Computed values

Calculations on melt-quenched amorphous gallium-antimony-selenium (11 at.% Ga, 7 at.% Sb and 82 at.% Se) with r2SCAN+rVV10 yield a mean coordination of 2.420.

With r2SCAN+rVV10, we obtain for melt-quenched amorphous antimony-sulfur (32 at.% Sb and 68 at.% S) a mean coordination of 2.360 and a formation energy of -0.150 eV/atom.